compound & space group & system & theory & remark & result \\
\hline
PbCuOSe & P4/nmm & - & r2SCAN & - & minimum plasma energy over polarizations 1.30 eV; middle principal plasma frequency normalised by the highest 1; solar absorptance of a flat surface 67 %; visible light transmittance of a film 200 nm thick 7 %; quasi-static Q_LSPR (−ε_1/ε_2) at 555 nm 0.00; reflectance (555 nm) 14 % \\
Cs2Rb8Cr11Te16 & P1 & (01-2) surface & r2SCAN & - & surface formation energy 0.25 J/m^2 \\
Ca3YCoHf5Ti6O28 & P1 & - & r2SCAN+rVV10 & - & ΔE_f -3.50 eV atom⁻¹ \\
TiSi31C32 & P-43m & (211) slab & r2SCAN & may be polar & surface formation energy 3.80 J/m^2 \\